Relaxed structures from a DFT study of As on O's site at the threading mixed (a+c) dislocation in ZnO (P63mc)

They can include metastable forms and reference structures, such as a clean host or a free molecule. Learned potentials proposed many of the starting structures, and made any amorphous part.

The defect in the dipole's cell (AsO335Zn336, charge +2, net moment 1 μB), relaxed in r2SCAN:
672
Lattice="19.4025 -19.5811 2.2742 19.1206 19.5811 -3.3933 0 0 10.4225" pbc="T T T"
O 13.928 12.128 -2.134
O 21.918 9.302 -1.954
O 23.579 12.13 -1.979
O 17.148 12.076 -1.929
O 20.382 12.098 -1.889
Zn 28.36 7.512 -1.783
O 22.177 14.927 -1.782
O 15.732 14.923 -1.736
O 18.964 14.899 -1.736
Zn 13.842 10.202 -1.576
Zn 26.742 10.267 -1.621
Zn 15.422 7.311 -1.482
O 17.684 17.712 -1.504
O 20.895 17.72 -1.549
Zn 26.892 4.753 -1.387
Zn 25.167 7.495 -1.438
Zn 17.055 10.169 -1.367
Zn 23.537 10.265 -1.383
Zn 25.206 13.071 -1.398
Zn 18.707 7.398 -1.295
Zn 21.961 7.458 -1.282
Zn 20.307 10.217 -1.3
Zn 15.524 12.988 -1.305
Zn 21.998 13.039 -1.251
Zn 23.729 4.698 -1.168
Zn 18.765 12.994 -1.227
Zn 20.513 4.662 -1.114
Zn 20.589 15.829 -1.062
Zn 28.917 2.087 -1.046
Zn 17.377 15.816 -1.029
Zn 35.765 0.926 -0.904
Zn 32.502 1.234 -0.898
Zn 22.539 1.913 -0.861
Zn 25.725 1.95 -0.949
Zn 19.314 18.625 -0.818
Zn 27.668 -0.811 -0.678
O 32.968 4.846 -0.685
Zn 24.48 -0.86 -0.554
O 8.457 1.949 -0.51
O 11.656 1.893 -0.537
Zn 34.6 3.758 -0.423
O 7.219 4.706 -0.275
Zn 26.585 -3.624 -0.216
Zn 13.011 0.56 -0.228
O 10.553 4.623 -0.115
O 9.027 7.463 -0.064
Zn 6.857 0.941 0.025
Zn 10.034 0.883 0
O 29.836 4.835 0.005
Zn 28.419 -6.422 0.147
Zn 17.032 -3.745 0.128
Zn 3.661 0.927 0.06
O 10.693 10.284 0.109
O 31.808 -4.518 0.219
Zn 30.039 -3.454 0.161
O 12.308 7.373 0.199
O 28.25 7.571 0.181
Zn 5.586 3.737 0.262
Zn 8.834 3.713 0.319
O 26.661 10.319 0.346
Zn 31.588 4.254 0.405
O 13.957 4.399 0.357
O 13.88 10.267 0.415
Zn 12.126 3.563 0.521
Zn 7.355 6.531 0.452
O 15.476 7.342 0.513
O 25.12 7.501 0.529
Zn 31.659 -6.523 0.595
O 12.352 -4.72 0.627
O 26.853 4.726 0.579
Zn 10.592 6.452 0.627
Zn 29.923 6.708 0.611
O 17.068 10.217 0.619
O 23.49 10.297 0.589
O 25.13 13.133 0.574
Zn 15.587 -6.573 0.672
O 18.723 7.401 0.689
O 21.949 7.455 0.692
O 20.29 10.246 0.677
O 15.517 13.078 0.675
O 21.946 13.091 0.724
O 10.754 -7.48 0.79
O 33.89 -1.767 0.843
O 30.753 -1.594 0.805
O 17.248 4.544 0.774
O 23.732 4.663 0.804
Zn 28.336 9.424 0.806
O 18.737 13.049 0.753
O 29.035 1.98 0.935
O 20.527 4.626 0.867
Zn 12.23 9.243 0.851
O 17.279 15.87 0.948
O 20.516 15.889 0.915
Zn 14.055 -3.918 1.029
Zn 33.518 -3.674 1.041
O 25.78 1.884 1.029
Zn 13.826 6.306 0.961
O 35.738 0.976 1.077
O 32.463 1.159 1.092
O 19.368 1.834 1.144
O 22.573 1.859 1.119
Zn 28.485 3.871 1.134
Zn 26.774 6.621 1.068
Zn 15.428 9.225 1.124
Zn 25.134 9.367 1.123
Zn 13.836 12.123 1.087
O 7.605 -7.457 1.181
Zn 12.434 -6.579 1.21
O 9.309 -4.68 1.204
O 16.162 1.72 1.169
O 19.231 18.682 1.16
O 27.69 -0.872 1.311
Zn 17.088 6.455 1.269
Zn 23.583 6.555 1.309
Zn 18.684 9.28 1.283
Zn 21.928 9.329 1.283
Zn 17.116 12.068 1.299
Zn 20.371 12.095 1.344
Zn 23.588 12.139 1.262
Zn 10.827 -9.326 1.39
O 24.52 -0.928 1.421
Zn 15.578 3.619 1.353
Zn 25.353 3.773 1.441
Zn 20.356 6.522 1.375
Zn 15.601 14.911 1.385
Zn 22.157 14.911 1.45
O 6.224 -4.628 1.479
O 11.33 -1.94 1.506
O 14.919 -1.371 1.534
O 18.112 -1.016 1.535
O 21.324 -0.95 1.466
Zn 35.543 -0.931 1.537
Zn 18.896 3.724 1.544
O 34.495 3.807 1.532
Zn 18.928 14.872 1.473
Zn 32.348 -0.785 1.592
Zn 22.153 3.747 1.556
Zn 9.265 -6.562 1.697
O 8.174 -1.811 1.659
O 12.965 0.596 1.725
Zn 27.443 1.066 1.702
Zn 17.648 17.667 1.717
Zn 20.867 17.686 1.676
Zn 10.959 -3.831 1.756
O 20.128 -3.75 1.837
O 23.33 -3.735 1.751
O 26.557 -3.719 1.761
O 4.978 -1.823 1.773
Zn 24.195 0.982 1.819
Zn 30.782 1.887 1.838
Zn 34.161 1.894 1.821
Zn 17.814 0.907 1.908
Zn 20.983 0.955 1.87
O 23.353 -14.881 1.974
O 21.911 -6.54 2.021
O 25.157 -6.523 2.013
Zn 29.29 -1.682 2.045
O 3.671 0.969 2.04
O 6.879 0.996 2.003
O 10.049 0.965 1.97
O 20.136 -14.886 2.056
O 21.901 -12.11 2.12
O 25.144 -12.101 2.093
O 23.573 -9.319 2.102
O 28.409 -6.574 2.134
O 16.967 -3.876 2.088
Zn 7.847 -3.701 2.092
Zn 26.124 -1.806 2.119
Zn 14.848 0.633 2.092
O 20.347 -9.339 2.204
O 26.826 -9.325 2.155
O 18.705 -6.584 2.211
Zn 19.747 -1.853 2.248
Zn 22.93 -1.838 2.173
O 5.603 3.787 2.245
O 31.389 3.781 2.222
O 16.978 -14.837 2.267
O 18.696 -12.093 2.291
O 29.848 -3.782 2.346
Zn 4.67 -3.711 2.256
Zn 13.048 -1.451 2.325
Zn 9.835 -0.962 2.342
O 8.875 3.79 2.307
Zn 19.859 -18.682 2.398
Zn 16.576 -1.97 2.352
Zn 6.605 -0.909 2.443
O 7.377 6.579 2.433
O 17.134 -9.314 2.475
Zn 28.049 -4.71 2.516
Zn 21.745 -4.641 2.505
Zn 24.923 -4.619 2.484
Zn 3.393 -0.926 2.517
O 12.209 3.682 2.523
Zn 21.77 -15.872 2.571
O 15.521 -12.042 2.616
O 15.499 -6.537 2.636
O 31.682 -6.448 2.601
Zn 33.113 4.671 2.616
O 10.635 6.507 2.613
O 29.863 6.581 2.573
Zn 18.593 -15.888 2.701
Zn 23.531 -13.058 2.692
Zn 25.185 -10.25 2.747
Zn 26.74 -7.457 2.745
Zn 23.532 -7.44 2.674
Zn 18.626 -4.687 2.688
Zn 11.734 1.743 2.685
Zn 5.286 1.89 2.726
Zn 8.495 1.88 2.724
Zn 20.33 -13.069 2.788
Zn 21.983 -10.262 2.776
Zn 20.353 -7.468 2.785
Zn 31.606 -4.518 2.778
Zn 2.078 1.859 2.771
O 12.271 9.282 2.847
O 28.271 9.351 2.77
Zn 28.421 -10.259 2.866
O 13.931 -9.293 2.896
O 13.853 -3.651 2.882
Zn 17.164 -13.037 3.035
Zn 18.788 -10.252 2.962
Zn 29.986 -7.422 3.003
Zn 7.232 4.673 2.953
O 13.878 6.323 2.963
O 26.713 6.544 3.035
O 12.324 -12.029 3.108
Zn 17.176 -7.451 3.079
O 33.34 -3.677 3.091
O 28.386 3.744 3.101
Zn 10.532 4.575 3.098
O 15.454 9.239 3.118
O 25.096 9.328 3.091
O 13.852 12.203 3.086
O 12.342 -6.49 3.177
Zn 15.506 -4.648 3.184
Zn 8.994 7.45 3.159
O 23.577 12.131 3.232
Zn 15.615 -10.207 3.309
Zn 30.036 4.785 3.281
O 17.116 6.429 3.256
O 23.546 6.502 3.281
O 18.693 9.271 3.265
O 21.915 9.304 3.257
Zn 10.625 10.274 3.326
O 17.125 12.092 3.288
O 20.378 12.095 3.322
O 10.74 -9.261 3.357
O 15.641 3.547 3.359
O 25.287 3.703 3.411
O 20.35 6.481 3.353
Zn 12.238 7.354 3.411
Zn 28.359 7.528 3.434
O 22.186 14.924 3.424
O 15.724 14.961 3.396
Zn 14.035 -12.904 3.478
Zn 14.014 -7.446 3.543
O 35.428 -0.895 3.508
O 18.903 3.661 3.532
O 22.121 3.677 3.536
Zn 13.837 4.391 3.539
O 18.991 14.886 3.456
O 32.339 -0.672 3.55
Zn 13.825 10.24 3.617
Zn 26.739 10.273 3.591
O 9.171 -6.488 3.664
O 10.812 -3.694 3.718
O 27.323 1.015 3.678
O 30.628 1.414 3.727
Zn 15.416 7.328 3.724
O 17.679 17.721 3.704
O 20.894 17.721 3.656
Zn 12.419 -10.178 3.76
O 20.932 0.876 3.848
O 24.12 0.893 3.798
O 34.202 2.051 3.799
Zn 26.888 4.769 3.82
Zn 25.163 7.501 3.773
Zn 17.045 10.178 3.84
Zn 23.534 10.266 3.828
Zn 25.204 13.073 3.813
Zn 12.524 -4.656 3.88
O 17.77 0.835 3.883
Zn 18.702 7.403 3.915
Zn 21.957 7.46 3.929
Zn 20.303 10.215 3.909
Zn 15.498 13.025 3.873
Zn 10.852 -7.425 4.038
Zn 33.769 -1.886 3.975
O 29.155 -1.638 3.982
Zn 17.207 4.594 3.985
Zn 23.722 4.706 4.043
Zn 18.761 12.988 3.982
Zn 21.994 13.039 3.957
O 7.744 -3.618 4.062
O 26.032 -1.908 4.098
O 14.766 0.58 4.051
Zn 20.508 4.666 4.096
Zn 17.441 15.811 4.149
Zn 20.606 15.828 4.146
O 4.588 -3.642 4.229
O 19.687 -1.934 4.225
O 22.863 -1.918 4.15
Zn 28.869 2.142 4.161
O 16.574 -2.101 4.327
O 12.954 -1.314 4.286
O 9.735 -0.867 4.327
Zn 35.743 0.903 4.282
Zn 32.552 1.224 4.287
Zn 25.696 1.977 4.26
O 19.851 -18.639 4.379
Zn 7.644 -7.434 4.43
Zn 29.566 -3.486 4.412
O 6.517 -0.832 4.421
Zn 30.585 -0.446 4.435
Zn 16.141 1.853 4.382
Zn 19.337 1.906 4.371
Zn 22.525 1.917 4.351
Zn 19.321 18.63 4.392
Zn 9.341 -4.705 4.454
O 21.671 -4.699 4.479
O 24.878 -4.67 4.465
O 28.037 -4.653 4.536
O 3.313 -0.863 4.494
O 21.765 -15.83 4.55
Zn 24.439 -0.863 4.649
Zn 27.493 -0.705 4.557
O 32.92 4.766 4.553
O 18.555 -15.846 4.675
O 23.529 -13.02 4.669
O 21.952 -10.251 4.749
O 25.197 -10.22 4.727
O 23.507 -7.455 4.65
O 26.778 -7.424 4.73
O 18.519 -4.759 4.654
Zn 6.217 -4.642 4.721
Zn 11.246 -2.066 4.748
Zn 21.278 -0.878 4.697
O 2.019 1.913 4.747
O 5.235 1.948 4.703
O 11.652 1.895 4.675
O 8.453 1.951 4.702
O 20.294 -13.043 4.761
O 20.285 -7.493 4.754
Zn 14.881 -1.301 4.762
Zn 18.082 -0.907 4.761
Zn 34.59 3.719 4.806
O 18.721 -10.26 4.93
O 28.454 -10.225 4.854
Zn 8.136 -1.863 4.891
O 7.217 4.712 4.938
O 17.086 -13.03 5.001
O 17.071 -7.505 5.045
O 30.035 -7.385 5.003
Zn 23.263 -3.67 4.992
Zn 26.437 -3.626 5.038
Zn 4.949 -1.857 5.005
Zn 13.006 0.561 4.983
Zn 18.276 -17.738 5.141
O 15.338 -4.761 5.137
Zn 20.107 -3.673 5.074
O 10.55 4.626 5.097
Zn 23.389 -14.912 5.211
Zn 25.112 -6.483 5.23
Zn 6.852 0.942 5.236
Zn 10.03 0.884 5.21
O 29.883 4.798 5.239
O 9.03 7.48 5.151
Zn 20.192 -14.929 5.298
Zn 25.145 -12.104 5.329
O 15.513 -10.264 5.273
Zn 23.568 -9.301 5.339
Zn 21.9 -6.495 5.257
Zn 17.021 -3.741 5.341
Zn 3.655 0.927 5.27
O 10.702 10.32 5.321
O 13.9 -13.04 5.435
Zn 21.929 -12.12 5.36
Zn 20.371 -9.324 5.448
Zn 26.8 -9.295 5.391
Zn 28.34 -6.417 5.405
O 12.305 7.378 5.411
O 28.272 7.553 5.399
Zn 17.049 -14.918 5.507
Zn 18.749 -12.12 5.536
O 13.901 -7.505 5.506
Zn 18.731 -6.535 5.458
O 30.995 -4.477 5.479
Zn 5.584 3.739 5.473
Zn 8.832 3.715 5.53
O 13.955 4.398 5.568
O 13.9 10.239 5.606
O 26.67 10.311 5.559
O 12.329 -10.246 5.722
Zn 17.189 -9.333 5.724
Zn 12.123 3.565 5.731
Zn 31.579 4.028 5.653
Zn 7.359 6.539 5.664
O 15.479 7.33 5.72
O 25.124 7.5 5.74
Zn 31.573 -6.475 5.835
O 12.357 -4.711 5.84
O 26.855 4.729 5.788
Zn 10.59 6.456 5.838
Zn 29.947 6.674 5.826
O 17.078 10.199 5.826
O 23.494 10.293 5.8
O 25.138 13.129 5.785
Zn 15.592 -12.112 5.877
Zn 15.582 -6.565 5.882
O 18.725 7.392 5.898
O 21.95 7.453 5.903
O 20.295 10.24 5.887
O 15.572 13.076 5.861
O 21.957 13.089 5.934
O 10.756 -7.475 6.001
O 33.869 -1.691 5.982
O 17.246 4.538 5.984
O 23.727 4.667 6.014
Zn 28.344 9.41 6.016
O 18.759 13.047 5.964
Zn 14.018 -9.336 6.144
O 28.965 2.003 6.124
O 20.524 4.622 6.078
Zn 12.233 9.252 6.058
O 17.39 15.875 6.128
O 20.558 15.891 6.123
Zn 14.055 -3.894 6.246
O 25.745 1.899 6.237
Zn 13.824 6.305 6.17
Zn 12.436 -12.078 6.348
O 35.758 1.032 6.271
O 32.584 1.345 6.25
O 22.558 1.858 6.33
Zn 26.78 6.623 6.278
Zn 15.439 9.205 6.339
Zn 25.139 9.366 6.336
Zn 13.916 12.072 6.293
O 7.604 -7.453 6.393
Zn 12.435 -6.572 6.42
O 9.31 -4.678 6.415
O 30.602 -0.476 6.361
O 16.159 1.716 6.381
O 19.361 1.83 6.355
Zn 28.487 3.883 6.361
O 19.273 18.69 6.367
O 27.524 -0.802 6.503
Zn 17.09 6.448 6.48
Zn 23.585 6.558 6.522
Zn 18.694 9.268 6.496
Zn 21.933 9.326 6.496
Zn 17.152 12.039 6.505
Zn 23.596 12.135 6.473
Zn 10.831 -9.321 6.603
Zn 33.97 -3.472 6.619
O 24.481 -0.935 6.624
Zn 15.575 3.616 6.566
Zn 20.358 6.518 6.587
Zn 20.388 12.086 6.556
O 6.226 -4.626 6.689
O 11.327 -1.938 6.716
O 14.909 -1.386 6.741
O 18.102 -1.021 6.747
O 21.308 -0.954 6.678
Zn 35.572 -0.859 6.713
Zn 25.349 3.786 6.659
Zn 15.853 14.817 6.723
Zn 19.002 14.859 6.706
Zn 22.186 14.903 6.666
Zn 32.476 -0.612 6.814
Zn 18.895 3.721 6.756
Zn 22.151 3.746 6.769
O 34.52 3.862 6.763
Zn 9.266 -6.56 6.908
O 8.173 -1.81 6.869
O 12.964 0.594 6.937
Zn 17.705 17.666 6.936
Zn 20.895 17.686 6.893
Zn 10.959 -3.829 6.966
O 23.329 -3.738 6.975
O 26.58 -3.71 7.038
As 30.457 -3.693 7.048
O 4.977 -1.822 6.983
Zn 24.178 0.977 7.029
Zn 27.403 1.122 6.962
Zn 30.709 1.598 7
O 18.219 -17.68 7.116
O 20.125 -3.756 7.051
Zn 29.186 -1.544 7.078
Zn 17.81 0.903 7.122
Zn 20.974 0.953 7.085
Zn 34.221 1.961 7.098
O 23.349 -14.878 7.187
O 21.911 -6.545 7.233
O 25.16 -6.52 7.215
O 3.675 0.97 7.25
O 6.879 0.997 7.213
O 10.048 0.966 7.181
O 20.126 -14.892 7.269
O 21.898 -12.113 7.333
O 25.148 -12.088 7.309
O 23.577 -9.318 7.316
O 16.964 -3.882 7.301
Zn 7.848 -3.7 7.303
Zn 14.847 0.627 7.301
O 20.343 -9.347 7.416
O 26.845 -9.286 7.377
O 18.701 -6.593 7.424
O 28.445 -6.422 7.413
Zn 22.908 -1.841 7.397
Zn 26.07 -1.802 7.377
O 16.953 -14.855 7.472
O 18.684 -12.104 7.502
Zn 4.674 -3.71 7.466
Zn 19.735 -1.859 7.462
Zn 13.041 -1.446 7.54
O 31.375 3.668 7.498
O 5.606 3.79 7.456
O 8.874 3.791 7.518
Zn 19.851 -18.688 7.606
Zn 16.568 -1.975 7.567
Zn 9.833 -0.96 7.554
O 7.38 6.585 7.644
O 17.124 -9.331 7.689
Zn 21.741 -4.648 7.721
Zn 24.929 -4.625 7.697
Zn 3.392 -0.925 7.725
Zn 6.604 -0.907 7.654
O 12.207 3.682 7.734
Zn 21.764 -15.872 7.781
O 15.495 -12.075 7.838
O 15.498 -6.546 7.846
O 31.794 -6.438 7.834
Zn 33.058 4.67 7.796
O 10.634 6.507 7.824
O 29.862 6.551 7.79
Zn 18.577 -15.898 7.904
Zn 23.534 -13.052 7.903
Zn 23.538 -7.439 7.885
Zn 26.771 -7.405 7.936
Zn 18.622 -4.695 7.901
Zn 28.145 -4.531 7.902
Zn 11.733 1.744 7.896
Zn 5.288 1.893 7.937
Zn 8.495 1.882 7.935
Zn 20.324 -13.074 7.997
Zn 21.984 -10.263 7.986
Zn 25.201 -10.232 7.958
Zn 20.352 -7.475 7.995
Zn 2.086 1.864 7.982
O 28.271 9.339 7.98
Zn 28.435 -10.239 8.081
O 13.93 -9.301 8.108
O 13.856 -3.657 8.105
O 12.283 9.271 8.054
Zn 17.153 -13.055 8.244
Zn 18.784 -10.262 8.172
Zn 30.047 -7.378 8.198
Zn 7.234 4.678 8.163
O 13.881 6.316 8.173
O 26.712 6.528 8.246
O 12.324 -12.039 8.312
Zn 17.172 -7.466 8.289
O 28.371 3.693 8.333
Zn 10.531 4.575 8.31
O 15.471 9.216 8.332
O 25.098 9.323 8.303
O 12.344 -6.496 8.388
Zn 15.504 -4.66 8.395
Zn 8.997 7.459 8.369
Zn 15.604 -10.234 8.519
O 33.701 -3.619 8.49
Zn 30.028 4.733 8.462
O 17.123 6.419 8.468
O 23.549 6.496 8.494
O 18.702 9.264 8.478
Zn 10.646 10.275 8.539
O 10.745 -9.268 8.569
O 15.643 3.543 8.571
O 25.292 3.683 8.63
O 20.355 6.477 8.565
Zn 12.24 7.347 8.62
Zn 14.003 -12.973 8.682
Zn 32.02 -4.636 8.673
O 35.533 -0.846 8.683
O 18.908 3.656 8.744
O 22.126 3.673 8.749
Zn 14.013 -7.456 8.755
O 32.494 -0.646 8.756
Zn 13.838 4.386 8.751
O 9.176 -6.491 8.875
O 10.814 -3.694 8.928
O 27.354 0.965 8.94
Zn 12.42 -10.194 8.973
O 29.177 -1.835 9.006
O 24.134 0.887 9.01
O 30.607 1.245 8.956
Zn 12.52 -4.663 9.089
O 17.777 0.831 9.097
O 20.943 0.872 9.063
O 34.181 2.056 9.08
Zn 10.854 -7.432 9.249
Zn 17.211 4.586 9.198
O 7.752 -3.619 9.273
O 26.082 -1.895 9.348
Zn 33.924 -1.785 9.3
O 14.771 0.574 9.259
O 4.606 -3.643 9.44
O 19.703 -1.935 9.438
O 22.898 -1.917 9.373
O 16.581 -2.103 9.541
O 12.959 -1.316 9.501
O 9.741 -0.868 9.538
Zn 30.653 -0.696 9.459
O 19.86 -18.635 9.588
Zn 7.65 -7.44 9.64
O 6.527 -0.832 9.632
Zn 16.145 1.848 9.593
Zn 19.346 1.901 9.584
Zn 9.346 -4.709 9.666
O 21.715 -4.689 9.694
O 24.985 -4.655 9.677
O 3.332 -0.861 9.702
O 21.772 -15.826 9.76
O 18.567 -15.827 9.879
O 23.537 -13.011 9.879
O 25.215 -10.199 9.936
O 23.534 -7.437 9.863
O 26.823 -7.377 9.921
O 18.539 -4.755 9.867
Zn 6.229 -4.647 9.933
O 28.423 -4.499 9.899
Zn 21.299 -0.884 9.909
O 5.24 1.946 9.914
O 20.303 -13.033 9.971
O 21.964 -10.241 9.959
O 20.3 -7.484 9.964
Zn 11.25 -2.069 9.961
Zn 14.886 -1.304 9.979
Zn 18.093 -0.911 9.973
O 2.027 1.915 9.958
O 18.731 -10.249 10.14
O 28.465 -10.212 10.066
Zn 8.142 -1.864 10.102
O 17.098 -13.006 10.209
O 30.105 -7.389 10.188
Zn 23.33 -3.677 10.192
Zn 4.962 -1.858 10.217
O 17.079 -7.503 10.255
O 15.35 -4.769 10.349
Zn 20.134 -3.677 10.283
Zn 18.301 -17.716 10.352
Zn 23.395 -14.904 10.42
Zn 20.204 -14.919 10.507
Zn 25.153 -12.088 10.536
O 15.515 -10.259 10.483
Zn 23.58 -9.29 10.548
Zn 21.916 -6.49 10.468
Zn 25.14 -6.472 10.453
O 13.891 -13.033 10.642
Zn 21.937 -12.11 10.57
Zn 26.818 -9.263 10.594
Zn 17.076 -14.886 10.725
Zn 18.76 -12.107 10.747
Zn 20.381 -9.316 10.658
O 13.903 -7.508 10.719
Zn 18.739 -6.534 10.667
O 12.326 -10.254 10.937
Zn 17.192 -9.333 10.932
Zn 15.584 -12.113 11.076
Zn 14.015 -9.341 11.353
Zn 12.426 -12.088 11.563
O 18.231 -17.663 12.328
